First-principles data

- Si dangling bond back-bonded to three O atoms near the interface of SiO2 on the polar (0001) and (000-1) faces of 4H-SiC, 4.6 Å into the amorphous SiO2 from interface 1, the Si face, (0001), of 4H-SiC against SiO2, total charge 0, reaction: Si-H + HCl → Si-Cl + H2: HISS + transition-state theory with a kT/h prefactor (remark: one path at one site in one model; an end point may not be fully relaxed; the products have a lower arrangement; not checked against measurements) log10(k_rev/s⁻¹) with zero-point energy correction at 125 °C -18.5, log10(k_rev/s⁻¹) with zero-point energy correction at 400 °C -5.4
- SiO2 on pseudomorphic Si0.75Ge0.25(001) with the in-plane lattice constant of Si, Si dangling bond (backed by two Si and one Ge, a centre of the Pb family) near the interface, 0.9 Å into the Si0.75Ge0.25 from interface 1, total charge 0, reaction: Si-H + HF → Si-F + H2: RPBE + transition-state theory with a kT/h prefactor (remark: one path at one site in one model; the products have a lower arrangement; not checked against measurements) log10(k_rev/s⁻¹) with zero-point energy correction at 125 °C -9.7, log10(k_rev/s⁻¹) with zero-point energy correction at 400 °C -0.2
- near-interface regular oxygen atom, a-SiO2 on a-InGaZnO4, 1.6 Å into the amorphous SiO2 from interface 1, total charge +1, reaction: O-H → H on another O, sought towards the channel's middle: r2SCAN + transition-state theory with a kT/h prefactor (remark: one path at one site in one model; not checked against measurements) log10(k_rev/s⁻¹) with zero-point energy correction at 125 °C 7.4, log10(k_rev/s⁻¹) with zero-point energy correction at 400 °C 9.9
- V_O near the interfaces of a HfO2/SiO2 bilayer on Si(001), 1.1 Å into the amorphous HfO2 from interface 2, the first interface of SiO2 with HfO2, total charge +1, reaction: H in the O vacancy → the vacancy + H on a nearby anion: HSE06 + transition-state theory with a kT/h prefactor (remark: one path at one site in one model; the products have a lower arrangement; not checked against measurements) log10(k_rev/s⁻¹) with zero-point energy correction at 125 °C 8.1, log10(k_rev/s⁻¹) with zero-point energy correction at 400 °C 10.3